DFT results

| Compound | Symmetry | Case | Method | Remark | Result |
|---|---|---|---|---|---|
| amorphous In-Ga-Zn oxide (In:Ga:Zn = 3:2:1) | - | Zn atom (bonded to 4 O; 3.03 Å from the defect) at an O vacancy holding one H (charge -1; as H on metal; the missing O was bonded to 2 In, 1 Ga and 1 Zn; nearest metals Ga at 1.6 Å, In at 2.1 Å, In at 2.2 Å, Zn at 2.9 Å and Zn at 3.0 Å) | r2SCAN | such values missed their lab check; a learned potential made the glass; it may ionize in a larger cell; metals trap two of the electrons, and in HSE06 such forms are almost never as stable as charge +1 | QCC C_Q for Zn-67 29.9 MHz; EFG tensor asymmetry 0.58 |
| alpha-quartz SiO2 | P3221 | C substituting for O next to P substituting for Si (C_O–P_Si), net spin 2 μB at charge +1 and 1 μB at charge 0 | HSE06 | - | ΔQ in the one-dimensional configuration coordinate diagram (+1/0) 1.86 amu^½ Å; largest single-atom relaxation between charge states +1 and 0 0.24 Å |
| dissociation of adsorbed CH3CH2OH into adsorbed CH3CH2O and H on PF3-precovered Ru(0001) (2.9 PF3 per nm²) | - | 1.02 nm² cell | harmonic transition-state theory on r²SCAN+rVV10//rev-vdW-DF2 | the same calculation in rev-vdW-DF2 missed its lab check on clean surfaces' barriers; any barrier to entering the layer is left out | log10 of the probability of reaction per impinging gas molecule at 300 °C, provided the layer does not block it -0.2 |
| (100)-oriented HfF4 surface | - | ligand transfer F* + BF2Cl → Cl* + BF3, which hands Cl to a top Hf atom (originally bonded to 6 F), 1.52 nm² cell | transition-state theory on HSE06-D3(BJ)//r²SCAN+rVV10 | r2SCAN+rVV10 missed its lab check on barriers; the products lie above the transition state | log10 r (r in s⁻¹ per free site) from the gas phase at 1 Torr, 350 °C 4.6 |
| Ru₁ on 1.5% biaxially strained (tensile) monolayer WS2 | - | - | transition-state theory on PBEsol with r²SCAN+rVV10's prefactor | the same calculation in r2SCAN+rVV10 missed its lab check on barriers | hopping rate per path in the easiest direction at 25 °C 4.7e-09 s⁻¹; hopping rate per path in the easiest direction at 100 °C 0.00011 s⁻¹; hopping rate per path in the easiest direction at 250 °C 11 s⁻¹; hopping rate per path in the easiest direction at 400 °C 6100 s⁻¹ |
| amorphous mixed oxide of indium, gallium and zinc in the atomic proportions 3:1:1 | - | O atom (bonded to 3 In and 1 Zn; to 2 In and 1 Zn without the defect; 3.74 Å from the defect) at interstitial H (charge +1; as a hydroxyl; nearest metals Zn at 2.3 Å, Zn at 2.5 Å, In at 2.6 Å, In at 2.8 Å and In at 2.8 Å) | LAK on r²SCAN geometries | such values missed their lab check; a learned potential made the glass; includes a lasting rearrangement of the glass | ¹⁷O quadrupole coupling C_Q (eQV_zz/h) 3.64 MHz |
| monoclinic HfO2 | P21/c | Ca on Hf's site next to W on Hf's site, charge +1, spin 1/2, about C1 symmetry, nucleus: W with 7 O at 1.81 to 2.30 Å, part of the defect, 3.76 Å from the atom with the most spin | PBEsol on HSE06 geometries | this charge is never the stable one | local spin population from Voronoi analysis -0.002 electrons |
| ZrO2 in the amorphous state | - | reaction Zr-O + H2S → Zr-SH + H-O of one molecule with one Zr-O bond, at one 2.23 Å bond picked for a low transition state, with the attacked Zr bonded to 6 O, and the leaving O to 4 Zr at angles of 96°, 100° and 121° to the bond | PBE0-D3(BJ) on r²SCAN+rVV10 geometries | barely checked against measurements; a learned potential made the glass; other bonds change too; probably about 0.2 eV too low, to judge by coupled cluster on molecules; the search is unsure in glasses with a metal; includes the molecule's move from another atom, where it may react more easily; the attacked bond doesn't fully break | ΔE‡ relative to the molecule's lowest minimum beside the bond 0.24 eV |
| amorphous In-Ga mixed oxide with a molar In-to-Ga ratio of 1:2 | - | O atom (of a hydroxyl; neighbours Ga at 2.09 Å (which has 5 O), In at 2.23 Å (5 O), In at 2.35 Å (6 O); H at 1.007 Å; 1.01 Å from the defect) at interstitial H (charge +1; as a hydroxyl; nearest metals Ga at 2.3 Å, In at 2.4 Å, In at 2.6 Å, Ga at 2.7 Å and In at 2.9 Å) | r2SCAN | such values missed their lab check; a learned potential made the glass; the sign means little, as η is near 1 | ¹⁷O quadrupole coupling C_Q (eQV_zz/h) -2.96 MHz; EFG tensor asymmetry 0.91 |
| bare AlN(10-10) | - | F atom (bonded to C, and to Al of the surface; F-C 1.50 Å, F-surface Al 1.95 Å) of intact adsorbed hexafluoroacetylacetone (enol), coverage 1.08 per nm² | r²SCAN ΔSCF on r²SCAN+rVV10 geometries | its lab check passed, but had no case like this; at best metastable, as a reacted form is lower | F 1s BE (vs. E_vac of the adsorbate-free surface, one-point calibration to experiment) 692.82 eV |
| the gas-phase abstraction Sc(Me-amd)Cp2 + OH → Sc(CH3NC(CH2)NCH3)Cp2 + H2O | - | Me-amd: N,N'-dimethylacetamidinate | ωB97M-V//ωB97X-D3(BJ) | this method missed its lab check on transition metals' reaction enthalpies | ΔH_rxn at 298 K -84.9 kJ/mol; ΔG of reaction at 100 °C and 1 bar -83.8 kJ/mol; ΔG of reaction at 200 °C and 1 bar -84.0 kJ/mol; ΔG of reaction at 300 °C and 1 bar -84.4 kJ/mol; ΔG of reaction at 400 °C and 1 bar -84.8 kJ/mol |
| bixbyite diindium trioxide | - | Er incorporated on the In sublattice, indium site of C2 point symmetry, charge q = +2, scattering from mobile carriers omitted, [defect] = 1 × 10²⁶ m⁻³ | PBEsol (partly with r²SCAN force constants) + T-matrix and Boltzmann transport | the same calculation in r2SCAN missed its lab check on dopants that give free carriers; the defect's scattering is probably a little low | 200 K lattice thermal conductivity 15.9 W/(m K); 400 K lattice thermal conductivity 7.90 W/(m K); 600 K lattice thermal conductivity 5.50 W/(m K) |